## Co2Te2ClBr (space group Pmm2), neutral Te vacancy (site 2 of 2), 24-atom cell
LDA results
spin polarization P close to the Fermi level: -39.93 %
M<sub>tot</sub> per cell: 5.589 μB
highest spin magnetic moment among all atomic sites: 1.661 μB

## SnHf<sub>2</sub>MoS<sub>8</sub> (space group C2/m, #12), neutral Li at an interstitial site (Li<sub>i</sub>), vs. pure elements, 24 atoms/cell
r2SCAN+SOC results
remark: doubtful: it includes the strain energy of another functional's geometry
defect formation energy: -2.53 eV

## Ni<sub>5</sub>Cu<sub>4</sub> (space group I4/mmm, #139)
r2SCAN results
remark: doubtful
cell volume per atom: 10.9 Å³/atom

## Tl<sub>5</sub>BiTe<sub>4</sub> (space group C2/m, #12)
HISS results
m<sub>e</sub>*: 0.18 mₑ

## Ti<sub>3</sub>Mo<sub>2</sub>(0001) surface (space group R-3m, #166), 18.3 Å thick
HSE12s results
remark: doubtful: it includes the strain energy of another functional's geometry
E<sub>surf</sub>: 2.63 J m-2

## tetragonal zircon bismuth vanadate (space group I4<sub>1</sub>/amd, #141), substitutional Ga on the vanadium site (Ga<sub>V</sub>), 1/6 substitution
PBEsol results
calculated maximum gap around the Fermi energy: 2.174 eV
calculated energy gap between occupied and unoccupied states: 0.000 eV

## Ca<sub>4</sub>Bi<sub>4</sub>O<sub>8</sub>IBr<sub>3</sub> (space group Cm, #8)
r2SCAN results
remark: doubtful: it includes the strain energy of another functional's geometry
E<sub>form</sub>: -2.11 eV atom⁻¹

## Zr<sub>8</sub>C<sub>5</sub>N<sub>3</sub> (space group R-3m, #166), substitutional S on the C site (SC) (site 2 of 3), 1/10 substitution
r2SCAN+SOC results
N(E) within ~0.4 eV of E<sub>F</sub>: 0.254 states/eV per atom

## Cu3Au-type Pt<sub>3</sub>Sn, substitutional Ge on the Pt site (GePt), 1/24 substitution
PET-OMat-S (machine-learned potential) results
energy of substitution: 1.05 eV

## tin dioxide (SnO<sub>2</sub>) (space group Fd-3m, #227), (001) facet, 11.2 Å thick
LDA results
electron affinity χ: 5.61 eV
measured: SnO2 (P42/mnm): electron affinity = 4.8 eV

## TiCo<sub>4</sub>Cu (space group F-43m, #216), neutral Cu vacancy defect (VCu), 24 atoms/cell
r2SCAN results
remark: doubtful
N(E) within ~0.4 eV of E<sub>F</sub>: 0.885 states/eV per atom
spin polarization P close to the Fermi level: -55.18 %
M<sub>tot</sub> per cell: 22.05 μB
highest spin magnetic moment among all atomic sites: 1.780 μB

## Co<sub>2</sub>Pt<sub>6</sub>Ni<sub>4</sub>Al<sub>11</sub>Cd (space group Cm, #8)
r2SCAN+rVV10 results
remark: not the ground state
N(E) within ~0.4 eV of E<sub>F</sub>: 0.326 states/eV per atom
spin polarization P close to the Fermi level: -6.92 %
highest spin magnetic moment among all atomic sites: 1.535 μB

## rhombohedral Ba<sub>2</sub>BiTaO<sub>6</sub>, neutral Bi vacancy defect (VBi), 40 atoms/cell
r2SCAN results
mean outward relaxation of the nearest neighbours around the defect: 0.010 angstrom
largest displacement of a host atom: 0.334 angstrom

## TaW<sub>3</sub>S<sub>7</sub>Te (space group P1, #1), neutral S vacancy defect (VS) (site 5 of 7), 24 atoms/cell
HSE06+D3(BJ) results
N(E) within ~0.4 eV of E<sub>F</sub>: 0.191 states/eV per atom

## Ta<sub>2</sub>VRu<sub>5</sub> (space group Pbam, #55), substitutional Hf on the vanadium site (Hf<sub>V</sub>), 1/4 substitution
revTPSS results
remark: doubtful: it includes the strain energy of another functional's geometry
energy of substitution: -0.20 eV

## Zn<sub>15</sub>CdS<sub>10</sub>Te<sub>6</sub> (space group P3m1, #156), distant dopant pair
MACE-MPA-0 (machine-learned potential) results
pair binding energy (negative = bound): -0.029 eV

## TaW2MoSe8 (space group Cm)
OFR2 results
N(E) within ~0.4 eV of E<sub>F</sub>: 0.276 states/eV per atom

## InGaAs<sub>2</sub> (space group Cmmm, #65)
r2SCAN+D4 results
cell volume per atom: 26.5 Å³/atom

## Hf<sub>4</sub>CoAg (space group P4/mmm, #123), substitutional Cd on the Ag site (CdAg), 1/4 substitution
LDA results
N(E) within ~0.4 eV of E<sub>F</sub>: 0.763 states/eV per atom
M<sub>tot</sub> per cell: 0.003 μB
highest spin magnetic moment among all atomic sites: 0.000 μB

## HfFeZn<sub>4</sub> (space group F-43m, #216), substitutional Ta on the Hf site (TaHf), 1/4 substitution
PBEsol results
calculated maximum gap around the Fermi energy: 0.273 eV
calculated energy gap between occupied and unoccupied states: 0.000 eV

## Ba<sub>2</sub>Pt<sub>8</sub>As (space group Cm, #8), neutral antisite As on the Pt sublattice (AsPt) (next to 1 As), vs. pure elements, 33 atoms/cell
r2SCAN results
defect formation energy: -0.08 eV

## Ti<sub>5</sub>Co<sub>7</sub> (space group P-3m1, #164)
r2SCAN results
remark: doubtful
incompressibility: 156 GPa

## NiCuAl<sub>3</sub>(11-20) surface (space group R3m, #160), 6.9 Å thick
EAM (force field) results
E<sub>surf</sub>: 1.34 J m-2

## V<sub>2</sub>TaMoS<sub>8</sub> (space group Pmm2, #25)
vdW-DF-cx results
N(E) within ~0.4 eV of E<sub>F</sub>: 0.494 states/eV per atom
spin polarization P close to the Fermi level: -13.07 %
highest spin magnetic moment among all atomic sites: 0.777 μB